MgCdPt4Ga2 (Cmmm) | rev-vdW-DF2 (remark: doubtful: the cell and its end members may not have kept one structure) | mixing energy relative to MgPt2Ga and CdPt2Ga in the I4/mmm structure 4.947 meV/atom